compound	system	theory	remark	result
clean (100)-oriented tungsten surface	one impact of a neutral 15 eV He atom, incident along the normal, on a line that passes 0.42 Å from W at the top and 1.76 Å from W 1.5 Å below the top, slab at 0 K	r²SCAN molecular dynamics	one trajectory, not a mean	final kinetic energy of the remaining atoms after 91 fs 0.30 eV; ΔPE at the last time step (91 fs) 0.66 eV; total energy absorbed by the damping that represents the bulk at the final time of 91 fs 0.01 eV
amorphous In-Ga-Zn oxide (In:Ga:Zn = 1:4:1)	O atom (bonded to 2 Ga and 2 Zn; 2.44 Å from the defect) at an O vacancy holding one H (charge -1; as H on metal; the missing O was bonded to 3 Ga; nearest metals Ga at 1.8 Å, Ga at 2.0 Å, Ga at 2.3 Å, In at 2.8 Å and Ga at 2.9 Å)	r²SCAN	not checked against measurements; a learned potential made the glass; metals trap two of the electrons, and in HSE06 such forms are almost never as stable as charge +1; includes a lasting rearrangement of the glass; without the cell's charged background, about 0.2 eV higher per unit of positive charge; with the core hole its sign may differ	initial-state O 1s core-level shift (CLS) from the mean O binding energy in the defect-free film 0.64 eV; O 1s binding energy shift in the initial-state approximation, relative to the same atom without the defect 0.01 eV
B3-type AlN with In at 8.33% cation-site occupancy	fully relaxed, single Al44In4N48 SQS	GGA-PBEsol	not checked against measurements	total energy difference with respect to the wurtzite phase 24.3 meV per formula unit
excess Li atom in non-crystalline Ta50Si20N30	atom relaxed after insertion at the largest voids, unweighted mean over sites	PBEsol on r²SCAN geometries	not checked against measurements; a learned potential made the glass	solution energy referenced to bulk Li -0.11 eV
W(NtBu)2(NMe2)2 adsorbed on bare α-quartz SiO2(0001), closed by siloxane bridges	molecularly adsorbed at 0.70 per nm²	HSE06-D3//r²SCAN+rVV10	not checked against measurements	adsorption energy (negative if bound) -0.93 eV
isolated neutral Se–Se atom pair	ΔE = E_pair − ΣE_atom, lowest electronic state identified	scalar-relativistic LDA	not checked against measurements	two-body interaction energy at 2 Å separation -4.534 eV
amorphous hydrogenated silicon carbide (a-SiC:H) containing 42 at.% hydrogen (Si40C44H60 model)	reaction Si-H + NH3 → Si-NH2 + H2 of one molecule with one Si-H bond, at one 1.49 Å Si–H bond selected for a low transition-state energy, attacked Si coordinated by 1 H and 3 C, leaving H by 1 Si	r²SCAN on r²SCAN+rVV10 geometries	not checked against measurements; the glass is a bond-switching model	energy of the molecular precursor state relative to the gas-phase molecule plus the empty glass -0.13 eV
neutral K atom interacting with a neutral Sc atom in vacuum	ΔE = E_pair − ΣE_atom, lowest electronic state identified	scalar-relativistic ωB97M-V	not checked against measurements	two-body interaction energy at 1.1 Å separation 63.11 eV; two-body interaction energy at 1.2 Å separation 44.21 eV; two-body interaction energy at 1.3 Å separation 31.25 eV; two-body interaction energy at 1.4 Å separation 22.17 eV; two-body interaction energy at 1.5 Å separation 15.73 eV; two-body interaction energy at 1.6 Å separation 11.17 eV
the reaction SiClN(C(CH3)(NCH3))(CH3)* → Me-amd* + SiCl* on Si-terminated NiSi2(111)	Me-amd: N,N'-dimethylacetamidinate	r²SCAN+rVV10//rev-vdW-DF2	not checked against measurements	surface reaction energy ΔE, each adsorbate in its own cell 0.25 eV
cleavage of hydrogen from surface-bound AlH2, with AlH and H both staying adsorbed, on RuAl(100) terminated by aluminum	-	optB88-vdW//rev-vdW-DF2	the same calculation in rev-vdW-DF2 missed its lab check	activation energy from the adsorbed reactant 0.75 eV
an SnS-type monolayer of SnSe	at +4% strain along the armchair axis with the other axis held, relaxed from a polar start	r²SCAN+rVV10	not checked against measurements	σ_2D along the armchair direction (tensile > 0) 0.61 N/m; zigzag component of the 2D stress (tension taken as positive) 0.69 N/m
neutral V atom interacting with a neutral Lu atom in vacuum	lowest-energy state found, separate α and β spatial orbitals	scalar-relativistic LDA	unlike r2SCAN's	2M_S at R = 1.3 Å 2; 2M_S at R = 1.4 Å 2; 2M_S at R = 1.5 Å 2; 2M_S at R = 1.6 Å 2